Computed values

At the r2SCAN level, K2Pt(NO2)4Cl2 (P21/c) shows a me* (DOS) of 2.4 m_e, an effective density of states in the conduction band at room temperature of 9.3e+19 cm^-3, an energy difference between the first and second conduction bands of 0.02 eV, a hole effective mass of 3.7 m_e, a hole DOS effective mass of 3.5 m_e and a Nv at room temperature of 1.6e+20 cm^-3.
At the r2SCAN+rVV10 level, BaCdSbF (P4/nmm) shows a me* (DOS) of 0.35 m_e, an effective density of states in the conduction band at room temperature of 5.3e+18 cm^-3, an energy difference between the first and second conduction bands of 1.16 eV, a hole effective mass of 0.47 m_e, a hole DOS effective mass of 2.4 m_e and a Nv at room temperature of 9.3e+19 cm^-3.
According to r2SCAN+rVV10, ordered Sn0.75Ge0.25Se (Pmn21) has a me* (DOS) of 1.1 m_e, an effective density of states in the conduction band at room temperature of 3e+19 cm^-3, an energy difference between the first and second conduction bands of 0.00 eV, a hole effective mass of 0.18 m_e, a hole DOS effective mass of 0.45 m_e and a Nv at room temperature of 7.5e+18 cm^-3.
At the r2SCAN+U level, NaMnVO4 (Pnma) shows a me* (DOS) of 11 m_e, an effective density of states in the conduction band at room temperature of 9.2e+20 cm^-3, a CB1–CB2 separation within the CBM spin channel of 0.00 eV, a hole effective mass of 25 m_e, a hole DOS effective mass of 19 m_e and a Nv at room temperature of 2.1e+21 cm^-3.
According to r2SCAN, Li2ZnSnS4 (Pc) has a me* (DOS) of 0.46 m_e, an effective density of states in the conduction band at room temperature of 7.7e+18 cm^-3, an energy difference between the first and second conduction bands of 0.31 eV, a hole effective mass of 1.4 m_e, a hole DOS effective mass of 1.7 m_e and a Nv at room temperature of 5.5e+19 cm^-3.
According to r2SCAN+rVV10, Sr2CaPbBr8 (P2/m) has a me* (DOS) of 2.5 m_e, an effective density of states in the conduction band at room temperature of 9.9e+19 cm^-3, an energy difference between the first and second conduction bands of 0.24 eV, a hole effective mass of 1.1 m_e, a hole DOS effective mass of 1.2 m_e and a Nv at room temperature of 3.2e+19 cm^-3.
According to r2SCAN+rVV10, AcGaSe3 (C2/m) has a me* (DOS) of 0.74 m_e, an effective density of states in the conduction band at room temperature of 1.6e+19 cm^-3, an energy difference between the first and second conduction bands of 0.17 eV, a hole effective mass of 0.81 m_e, a hole DOS effective mass of 0.86 m_e and a Nv at room temperature of 2e+19 cm^-3.
According to r2SCAN+rVV10, C10H6O6 (C2/c) has a me* (DOS) of 6.6 m_e, an effective density of states in the conduction band at room temperature of 4.3e+20 cm^-3, an energy difference between the first and second conduction bands of 0.00 eV, a hole effective mass of 4.7 m_e, a hole DOS effective mass of 6.2 m_e and a Nv at room temperature of 3.8e+20 cm^-3.
At the r2SCAN level, Bi6MgO8(SO4)2 (C2) shows a me* (DOS) of 0.80 m_e, an effective density of states in the conduction band at room temperature of 1.8e+19 cm^-3, an energy difference between the first and second conduction bands of 0.55 eV, a hole effective mass of 6.0 m_e, a hole DOS effective mass of 8.5 m_e and a Nv at room temperature of 6.2e+20 cm^-3.
At the r2SCAN level, Li3CuV4O12 (C2) shows a me* (DOS) of 4.7 m_e, an effective density of states in the conduction band at room temperature of 2.6e+20 cm^-3, an energy difference between the first and second conduction bands of 0.02 eV, a hole effective mass of 9.4 m_e, a hole DOS effective mass of 8.7 m_e and a Nv at room temperature of 6.4e+20 cm^-3.
According to r2SCAN+U, MnAlO(PO4) (P21/c) has a me* (DOS) of 0.52 m_e, an effective density of states in the conduction band at room temperature of 9.4e+18 cm^-3, a CB1–CB2 separation within the CBM spin channel of 0.99 eV, a hole effective mass of 19 m_e, a hole DOS effective mass of 11 m_e and a Nv at room temperature of 9.4e+20 cm^-3.
According to r2SCAN+rVV10, InNpCl5 (C2/c) has a me* (DOS) of 13 m_e, an effective density of states in the conduction band at room temperature of 1.2e+21 cm^-3, a CB1–CB2 separation within the CBM spin channel of 0.00 eV, a hole effective mass of 3.4 m_e, a hole DOS effective mass of 3.1 m_e and a Nv at room temperature of 1.3e+20 cm^-3.
At the r2SCAN+U level, Fe6O7F5 (C2) shows a me* (DOS) of 1.9 m_e, an effective density of states in the conduction band at room temperature of 6.4e+19 cm^-3, a CB1–CB2 separation within the CBM spin channel of 1.53 eV, a spin splitting between the conduction band edges of 1.34 eV, a hole effective mass of 1.8 m_e and a hole DOS effective mass of 2.7 m_e.
At the r2SCAN level, Ba2TiTaS6 (R-3m) shows a me* (DOS) of 0.97 m_e, an effective density of states in the conduction band at room temperature of 2.4e+19 cm^-3, an energy difference between the first and second conduction bands of 0.00 eV, a hole effective mass of 1.5 m_e, a hole DOS effective mass of 4.4 m_e and a Nv at room temperature of 2.3e+20 cm^-3.
According to r2SCAN+rVV10, Tl3Pb2NpSe6 (C2/m) has a me* (DOS) of 2.4 m_e, an effective density of states in the conduction band at room temperature of 9.5e+19 cm^-3, a CB1–CB2 separation within the CBM spin channel of 0.06 eV, a hole effective mass of 1.5 m_e, a hole DOS effective mass of 3.4 m_e and a Nv at room temperature of 1.6e+20 cm^-3.
At the r2SCAN+U level, Sr3TiVO7 (I4mm) shows a me* (DOS) of 4.3 m_e, an effective density of states in the conduction band at room temperature of 2.3e+20 cm^-3, a CB1–CB2 separation within the CBM spin channel of 0.00 eV, a hole effective mass of 2.6 m_e, a hole DOS effective mass of 3.8 m_e and a Nv at room temperature of 1.9e+20 cm^-3.
At the r2SCAN+rVV10 level, ZnIBr (Ima2) shows a me* (DOS) of 0.60 m_e, an effective density of states in the conduction band at room temperature of 1.2e+19 cm^-3, an energy difference between the first and second conduction bands of 0.97 eV, a hole effective mass of 1.4 m_e, a hole DOS effective mass of 1.9 m_e and a Nv at room temperature of 6.5e+19 cm^-3.
At the r2SCAN+U level, CoFeSbO6 (P-31c) shows a me* (DOS) of 0.75 m_e, an effective density of states in the conduction band at room temperature of 1.6e+19 cm^-3, a CB1–CB2 separation within the CBM spin channel of 0.06 eV, a spin splitting between the conduction band edges of 0.70 eV, a hole effective mass of 2.4 m_e and a hole DOS effective mass of 3.5 m_e.
According to r2SCAN, Ca3MgNp2N6 (C2/m) has a me* (DOS) of 0.59 m_e, an effective density of states in the conduction band at room temperature of 1.1e+19 cm^-3, a CB1–CB2 separation within the CBM spin channel of 0.48 eV, a spin splitting between the conduction band edges of 0.34 eV, a hole effective mass of 4.5 m_e and a hole DOS effective mass of 4.6 m_e.
At the r2SCAN+rVV10 level, C8H16Cl3N4S2Sb (P-1) shows a me* (DOS) of 5.3 m_e, an effective density of states in the conduction band at room temperature of 3e+20 cm^-3, an energy difference between the first and second conduction bands of 0.03 eV, a hole effective mass of 2.6 m_e, a hole DOS effective mass of 4.0 m_e and a Nv at room temperature of 2e+20 cm^-3.
According to r2SCAN+U, Y2MnCrO6 (P21/c) has a me* (DOS) of 13 m_e, an effective density of states in the conduction band at room temperature of 1.1e+21 cm^-3, a CB1–CB2 separation within the CBM spin channel of 0.07 eV, a hole effective mass of 3.0 m_e, a hole DOS effective mass of 5.5 m_e and a Nv at room temperature of 3.2e+20 cm^-3.
At the r2SCAN level, CuVO3F (P-1) shows a me* (DOS) of 7.4 m_e, an effective density of states in the conduction band at room temperature of 5e+20 cm^-3, a CB1–CB2 separation within the CBM spin channel of 0.70 eV, a hole effective mass of 4.8 m_e, a hole DOS effective mass of 15 m_e and a Nv at room temperature of 1.4e+21 cm^-3.
At the r2SCAN level, Sr2CuNpO6 (C2/m) shows a me* (DOS) of 7.3 m_e, an effective density of states in the conduction band at room temperature of 4.9e+20 cm^-3, a CB1–CB2 separation within the CBM spin channel of 0.68 eV, a hole effective mass of 2.3 m_e, a hole DOS effective mass of 3.4 m_e and a Nv at room temperature of 1.6e+20 cm^-3.
At the r2SCAN level, YbSbO3 (R-3) shows a me* (DOS) of 37 m_e, an effective density of states in the conduction band at room temperature of 5.7e+21 cm^-3, a CB1–CB2 separation within the CBM spin channel of 3.05 eV, a hole effective mass of 2.8 m_e, a hole DOS effective mass of 9.4 m_e and a Nv at room temperature of 7.2e+20 cm^-3.